Calculated properties

crystal & space group & case & theory & ionization potential (IP) [eV] \\
\hline
tetragonal BeCdSn2As4 & I-4, tetragonal & (100) surface, 14.5-Å-thick slab & PBEsol & 4.79 \\
MgZrN2 & - & (001)-oriented film, film thickness ca. 11 Å, Miller–Bravais indices {11-20} in the hexagonal parent, Cd substitution at the outermost Mg positions & PBEsol & 4.04 \\
orthorhombic YAlO3 & Pmc2_1, orthorhombic & (110) surface, 11.8-Å-thick slab & vdW-DF & 6.09 \\
Rb2MgHF3 & - & (100) film, about 10 Å thick ({100} on the underlying tetragonal axes), with Cs for the outermost Rb & SOGGA & 4.09 \\
orthorhombic Rb2PdSe2 & Immm, orthorhombic & (100) surface, 7.6-Å-thick slab & r²SCAN & 2.84 \\
Sc2Zn2O5 & P-3m1 & (10-10) surface, 8.3 Å film & HISS & 7.40 \\
YCuSTe & P21/c & (010) surface, 3.7 Å film & HSE06 & 4.92 \\
SiAsS & - & neutral antisite As on the S sublattice in a sheet, 36-atom host supercell & PBEsol & 5.60 \\